Calculated properties

crystal  symmetry  method  states at the Fermi level [per eV per atom]
Sr$_{2}$NiAsO$_{6}$  Fm$\bar{3}$m  r²SCAN+U  0.71
La-Co-Al compound LaCoAl  C2/m  r2SCAN  0.64
Zr-Ni-In compound Zr$_{2}$Ni$_{3}$In$_{5}$  Cmc2$_{1}$  r2SCAN  0.42
PdVO$_{4}$ (palladium vanadium oxide)  I4$_{1}$md  r2SCAN  0.028
Y-Ir-Zn compound Y$_{4}$IrZn$_{3}$  P4/mmm  r2SCAN  0.67
Y-Zr-Ru compound YZrRu  P$\bar{6}$2m  r2SCAN  1.11
Ba-Au-Zn-In compound Ba$_{2}$AuZn$_{3}$In$_{4}$  P$\bar{4}$m2  r2SCAN  0.46
Ti-Ta-Zn compound Ti$_{5}$TaZn$_{4}$  P4/mmm  r2SCAN  0.57